Calculated properties

crystal & system & method & remark & strain-induced energy change ΔE from the zero-stress state [meV per formula unit] & average biaxial stress (+ tensile, − compressive) [GPa] & in-plane epitaxial strain applied through basal lattice constant a (positive for tension) [%] & strain applied to the film plane via the c lattice parameter (tension positive) [%] \\
\hline
rutile-type TiO2 with 1 Al and 1 Ta substituted on the Ti sublattice per 8-formula-unit cell & lowest arrangement found, (101) film clamped to the lattice of IrO2, space group P1 & DFT (LDA) & not checked against measurements; for one orientation of the dopants & 8.8 & -3.1 & -2.44 & 7.20 \\